Computed values

- InVP2I2 (P-6m2), +1% biaxial strain in the (0001) plane: DFT (LDA) DOS within ~0.2 eV of E$_{F}$ 0.470 states/eV per atom
- tetragonal silver aluminium oxide (I4mm), 8 GPa: r2SCAN+D3(BJ) DOS within ~0.2 eV of E$_{F}$ 0.179 states/eV per atom, average Fermi velocity 3.197 10⁵ m/s